Computed values

Within GGA-PBEsol, SrHfO2 (R3m) is found to have a formation enthalpy of -2.52 eV per atom.

Within r²SCAN, rhombohedral SbI3 (R-3) (+1% biaxial strain in the (0001) plane, other dimensions held) is found to have a calculated E_g (direct) of 2.230 eV. Experimentally, unstrained SbI3 (R-3) has a band gap of 2.2 eV.